Computed values

Co4NiIn5 (110) (No. 123), 8.7 Å film | DFT-r2SCAN | density of states within about 0.2 eV of the Fermi energy 0.564 states/eV per atom | spin polarization near E_F -29.01 % | largest on-site spin moment 1.797 μB
Ti3Se4 (P63/m), Br substituting for Se (4-fold site), 1 in 16 | DFT-r2SCAN | cell length a 9.882 Å | c lattice constant 3.591 Å | doped-site bond distance d_avg, averaged over the 4 nearest neighbours 2.703 Å | relative change in volume per atom 0.359 %
Mg2LaNbN4 (Pmn21) | DD-RSH-CAM | calculated maximum gap around the Fermi energy 3.979 eV | calculated occupied-unoccupied gap 3.979 eV
Sn4As3S (No. 65) | DFT-PBEsol | density of states within about 0.4 eV of the Fermi energy 0.421 states/eV per atom
ordered Hf0.5Zr0.5N (No. 187) | DFT-PBEsol | density of states within about 0.4 eV of the Fermi energy 0.251 states/eV per atom | modulus of rigidity (Hill average) 163.9 GPa | Young's modulus (Voigt–Reuss–Hill average) 409.4 GPa | elastic tensor component C11 523.7 GPa | elastic tensor component C12 150.5 GPa | elastic tensor component C13 134.3 GPa
KTlCl4 (001) (No. 88), 11.3 Å film | mBEEF (remark: doubtful: it includes the strain energy of another functional's geometry) | surface energy per unit area 0.1 J m⁻²
RbCdSbBr2Cl4 (No. 5) | DFT (LDA) | calculated band gap 3.1 eV
Mn2CoSn3 (Cmmm), Bi substituting for Sn (site 2 of 2), 1 in 18 | DFT-PBEsol | cell length a 5.289 Å | lattice constant b 9.074 Å | c lattice constant 4.395 Å | doped-site bond distance d_avg, averaged over the 6 nearest neighbours 2.705 Å | relative change in volume per atom 0.619 %
Co5GeSi4 (P4/m), (110) surface, 4.5 Å film | BEEF-vdW | density of states within about 0.2 eV of the Fermi energy 0.933 states/eV per atom
A15 Nb3Al (Pm-3n), Ti substituting for Nb, 1 in 24 | DFT-PBEsol | substitution energy E_sub -0.1 eV
Ca5Cu2Cd (No. 69), Na_Ca defect (9-fold site), 1 in 20 | DFT-HSE06 (remark: doubtful: it includes the strain energy of another functional's geometry) | substitution energy E_sub 0.6 eV
Ag12Zn3Al (P4/mmm) | DFT-r2SCAN | cell length a 4.069 Å | c lattice constant 15.97 Å
Ba4TiCoO8 (No. 65) | DFT-PBEsol | crystallographic density D_x 6.459 g/cm3 | mean nearest-neighbour distance 2.153 Å | cell length a 5.543 Å | lattice constant b 13.13 Å | c lattice constant 5.538 Å | Ba–neighbour distance averaged over the 9 closest atoms 2.744 Å
Na3NbS2Se2 (No. 42) | DD-RSH-CAM | calculated maximum gap around the Fermi energy 2.810 eV | calculated occupied-unoccupied gap 2.810 eV
RbKSb2S4 (C2), (100) surface, 11.4 Å film | AM05 | ionization energy 4.4 eV
Sc4In2AlN7 (C2/m), Pb substituting for Sc (site 2 of 2), 1 in 8 | DFT-PBEsol | calculated maximum gap around the Fermi energy 0.741 eV | calculated occupied-unoccupied gap 0.000 eV